Crystal, Symmetry, Functional, Result
Zr₂ON₂, C2/m, r2SCAN + SOC, VB spin splitting 0.00 meV; valence-band spin-splitting constant 0.00 eV Å; conduction band spin-splitting energy 0.00 meV; SOC-induced spin-splitting parameter α (conduction band) 0.00 eV Å
Pt₂NiV, Pmmn, r2SCAN meta-GGA, magnitude of e²qQ/h at the Ni site 10.2 MHz; highest ν_NQR(Ni) 5.44 MHz
SrNiIn5, P4/mmm, r2SCAN meta-GGA, enthalpy of formation -0.30 eV atom⁻¹
RuCa₆O₈, Fm3̄m, r2SCAN meta-GGA, shear modulus μ 70.8 GPa; elastic modulus 176 GPa; Poisson's ratio 0.24; volumetric mass density 3.72 g cm⁻³; K 113 GPa; universal anisotropy 0.08
PdSb₂, Pnnm, r2SCAN meta-GGA, Pd 4d PDOS per atom integrated over occupied states 9.2; mean energy of the filled palladium 4d states measured from the Fermi level -4.00 eV; Sb 5s PDOS per atom integrated over occupied states 1.7; mean energy of the filled antimony 5s states measured from the Fermi level -9.42 eV; Sb 5p PDOS per atom integrated over occupied states 3.2; mean energy of the filled antimony 5p states measured from the Fermi level -3.19 eV
PtTa₂C, R3̄m, r2SCAN meta-GGA, density of states at the Fermi level with spin-orbit coupling 0.60 per eV per atom; spin-orbit-corrected cohesive energy E_coh 7.60 eV atom⁻¹
AlTi₂, Pnma, r2SCAN meta-GGA, Ti 3d partial density of states at the Fermi level per eV per Ti atom 0.68; Al 3p partial density of states at the Fermi level per eV per Al atom 0.13
AuRhLa₃, Cmcm, r2SCAN meta-GGA, enthalpy of formation -0.71 eV atom⁻¹
CsMnZr6I14, Cmce, r2SCAN+rVV10, effective mass of electrons 4.10 m₀
BaBi₂CoO₁₀P₂, P2₁/c, r2SCAN+U, mean Bader charge on barium atoms 1.69 e; mean Bader charge on bismuth atoms 2.02 e; mean Bader charge on cobalt atoms 1.47 e; mean Bader charge on phosphorus atoms 3.86 e; mean Bader charge on oxygen atoms -1.49 e
MoTbB₄, Pbam, r2SCAN meta-GGA, Tb 5d PDOS per atom integrated over occupied states 2.0; centroid of the occupied Tb 5d PDOS (E_VBM = 0) -3.61 eV; Mo 4d PDOS per atom integrated over occupied states 5.0; centroid of the occupied Mo 4d PDOS (E_VBM = 0) -3.06 eV; B 2p PDOS per atom integrated over occupied states 2.5; centroid of the occupied B 2p PDOS (E_VBM = 0) -4.16 eV
VInO₂, C2/m, r2SCAN+U, O 2p PDOS per atom integrated over occupied states 5.0; mean energy of the filled oxygen 2p states measured from the Fermi level -4.63 eV